Simulation summary

Q: What does G0W0 from r²SCAN, with the vacuum from r²SCAN give for the (210) surface of triclinic aluminum titanate (Al2TiO5) (P-1)?
A: The ionization energy (G0W0) is 9.25 eV and the EA (G0W0) is 3.26 eV.